Simulation summary

r2SCAN+rVV10 run on Fm-3m Pt(100) on Pm-3m YMg(100) finished: work per unit area to separate the interface into two free surfaces = 4.90 J/m², d_min (film–substrate) = 2.60 Å, Φ(film) − Φ(substrate) = 2.78 eV
r2SCAN+rVV10 run on P-4m2 CdZnTe2(001) [zincblende (100)] on Fm-3m MgO(100) finished: work per unit area to separate the interface into two free surfaces = 0.417 J/m², d_min (film–substrate) = 1.99 Å, interface dipole = 1.15 eV
r2SCAN+rVV10 run on Pnma NaMgF3(010) on I4/mmm Sr2TiO4(001) finished: work per unit area to separate the interface into two free surfaces = 2.04 J/m², d_min (film–substrate) = 1.99 Å, interface dipole = 0.992 eV
r2SCAN+rVV10 run on cubic RuAl (100)/rock-salt MgO (100) interface, lattice match 2 (remark: this method failed a lab check: work of separation) finished: work per unit area to separate the interface into two free surfaces = 1.61 J/m²
r2SCAN+rVV10 run on fluorite-type NiSi2 (111)/rhombohedral InGaZnO4 (11-20) interface (remark: this method failed a lab check: work of separation) finished: work per unit area to separate the interface into two free surfaces = 1.60 J/m²
r2SCAN+rVV10 run on Pm-3m LaZn(100) on Pnma SrSnO3(010) (remark: this method failed a lab check: work of separation) finished: work per unit area to separate the interface into two free surfaces = 3.43 J/m²
r2SCAN+rVV10 run on hexagonal ScB2 (10-11)/hexagonal Ti2AlC (0001) interface finished: work per unit area to separate the interface into two free surfaces = 3.66 J/m², d_min (film–substrate) = 2.22 Å, Φ(film) − Φ(substrate) = -1.01 eV
r2SCAN+rVV10 run on TiO2 (112) (I4_1/amd)/orthorhombic La3TaO7 (100) interface finished: work per unit area to separate the interface into two free surfaces = 0.462 J/m², d_min (film–substrate) = 2.70 Å, interface dipole = 2.05 eV